Calculated properties

formula & symmetry & system & theory & remark & heat of formation [eV per atom] & measured \\
\hline
Sc2ZrTi3Nb2C8 & C2/m & - & GGA-PBEsol & - & -0.8 & - \\
ScTaS4 & P2/m & sheet, 1 layer & rev-vdW-DF2 & - & -1.4 & - \\
forsterite (Mg$_{2}$SiO$_{4}$) & Pnma, No. 62 & - & GGA-PBEsol & - & -2.9 & formation enthalpy = -520.02 kcal/mol (298.15 K) \\
VW$_{4}$Si$_{10}$ & Fmmm, No. 69 & - & N12 & doubtful: it includes the strain energy of another functional's geometry & -0.6 & - \\
ordered In$_{0.5}$Ga$_{0.5}$As & I-42m, No. 121 & - & GAM & - & -0.2 & - \\
InAlBP3 & Pmn21 & - & LDA & doubtful: it includes the strain energy of another functional's geometry & -0.2 & - \\
CrPd4 & I4/m & - & MS1 & not the ground state; doubtful: it includes the strain energy of another functional's geometry & -0.1 & - \\
Ge3SSeTe & Cm & - & LDA & doubtful: it includes the strain energy of another functional's geometry & -0.2 & - \\
Nb$_{4}$AlC$_{2}$As & P-6m2, No. 187 & - & SevenNet-0 (machine-learned potential) & - & -0.6 & - \\
Ti4Mo5 & Fmmm & - & LDA & doubtful: it includes the strain energy of another functional's geometry & -0.1 & - \\
In$_{4}$As$_{3}$PS$_{4}$ & Cm, No. 8 & - & HSE & doubtful: it includes the strain energy of another functional's geometry & -0.3 & - \\
Mg4Sc5Ni & P4/mmm & - & SevenNet-0 (machine-learned potential) & doubtful: it relaxed to a cell whose proportions differ from the given one's by over 8% & -0.1 & - \\